SnZr₃O₈ (111̄) surface [P2] | DFT (r2SCAN) | E_surf: 1.39 J/m²
Li2SrBr4 [Pnma], (111) surface | DFT (r2SCAN) | E_surf: 0.24 J/m²
CoY₃O₆ (110) surface [Cmc2₁] | DFT (r2SCAN) | E_surf: 1.08 J/m²
GaCo₅Mn₄ (100) surface [P4/mmm] | DFT (r2SCAN) | E_surf: 2.19 J/m²